According to HSE, CaLa$_2$B$_{10}$O$_{19}$ in C2, monoclinic has a calculated band gap of 7.58 eV. When CaLa2B10O19 (C2) is measured, the band gap is 8.3 eV. At the HSE level, KMgP in P4/nmm shows a calculated band gap of 2.50 eV.